Calculated properties

tetragonal SrMoO<sub>4</sub> (at a pressure of 8 GPa) was studied in DSH, where its computed band gap equals 6.8 eV.
B<sub>3</sub>AlNP<sub>3</sub> in Amm2, #38 was studied in r²SCAN, where its bulk modulus equals 165 GPa.
CaCdOS in P6<sub>3</sub>mc, #186 (+1% strain applied along the [0001] axis) was studied in HSE, where its lattice constant a equals 3.839 Å, its lattice constant c equals 12.43 Å, its density equals 4.197 g/cm³, its mean distance to the nearest neighbour equals 2.289 Å, its shortest distance from Ca to its first shell of neighbours equals 2.340 Å and its longest distance from Ca to its first shell of neighbours equals 2.340 Å.
La<sub>2</sub>CoCuGe<sub>2</sub> in P-6m2, #187 was studied in GGA-PBEsol, where its volume equals 21 Å³ per atom.
Within r²SCAN, Cu<sub>2</sub>ZnGeSe<sub>3</sub>Te in Cm, #8 is found to have a density of states within about 0.2 eV of the Fermi level of 0.034 states/eV per atom.
In<sub>2</sub>Ti<sub>2</sub>O<sub>7</sub> in C2/m, #12 was studied in B1WC, where its computed band gap equals 4.7 eV.
Within GGA-PBEsol, MoFe<sub>3</sub>B<sub>4</sub> in Cc, #9 is found to have a formation energy of -0.4 eV per atom.
Within OFR2, VO<sub>2</sub>(R) is found to have a magnetic moment of 0.3 μB per atom.
Within DFT-LDA, SOCl<sub>2</sub> in P2<sub>1</sub>/c, #14 (at a pressure of 1 GPa) is found to have a computed band gap of 3.2 eV.
FeBiTe in P21/c was studied in GGA-PBEsol, where its volume equals 21 Å³ per atom.
PbHfS<sub>3</sub> in R-3, #148 was studied in rMS-RPBEl, where its computed smallest direct gap equals 1.926 eV.
Within SevenNet-l3i5 (machine-learned potential), BaSrIn<sub>4</sub>O<sub>8</sub> in P-31m, #162 is found to have a formation energy of -1.8 eV per atom.